First-principles data

crystal	symmetry	system	functional	remark	result
CsRbGa$_{6}$	Cm	-	revPBE	doubtful: the k-points may have missed a band edge, or a crossing of bands	hole effective mass m$_{h}$* harmonically averaged over directions 0.168 mₑ
InGaO$_{3}$	I4/mcm	-	PBEsol	doubtful	hole effective mass m$_{h}$* harmonically averaged over directions 2.328 mₑ
InAlN$_{2}$	Pmn2$_{1}$	(001) plane strained biaxially by -3%	PBE+D3(BJ)	-	hole effective mass m$_{h}$* harmonically averaged over directions 0.443 mₑ
HfTi$_{3}$Se$_{8}$	P-43m	-	r2SCAN	doubtful	hole effective mass m$_{h}$* harmonically averaged over directions 0.332 mₑ
alpha-NaS	P-62m	uniaxially strained by +2% along [11-20]	PBEsol	-	hole effective mass m$_{h}$* harmonically averaged over directions 0.980 mₑ; elastic strain energy 0.937 meV atom⁻¹; uniaxial stress (tension positive) 0.878 GPa
CdCl$_{2}$	R-3m	-	PBE+D3(BJ)	doubtful	hole effective mass m$_{h}$* harmonically averaged over directions 1.353 mₑ
InGa$_{2}$Al$_{2}$P$_{5}$	Imm2	(010) plane strained biaxially by -2.4%	revTPSS	-	hole effective mass m$_{h}$* harmonically averaged over directions 0.285 mₑ
Ta$_{2}$O$_{5}$	Pmm2	applied [001]–[100] shear of +0.75%	r2SCAN	-	hole effective mass m$_{h}$* harmonically averaged over directions 1.812 mₑ; elastic strain energy 0.169 meV atom⁻¹; τ 0.573 GPa